First-principles data

1. Ga₆InP₇ (I4̄m2), biaxially strained by -1% in the (110) plane: DFT-PBEsol electron effective mass m* 0.32 m0
2. Al₃CuP₂S₂ (P4̄m2): SCAN+rVV10 (remark: doubtful) electron effective mass m* 0.41 m0
3. ZnBe₂BaB₂O₆F₂ (P3̄): DFT-r2SCAN electron effective mass m* 0.59 m0
4. ordered PbS₀.₅Se₀.₅, 2D slab, -0.8% equibiaxial in-plane strain: DFT (LDA) (remark: doubtful) electron effective mass m* 0.12 m0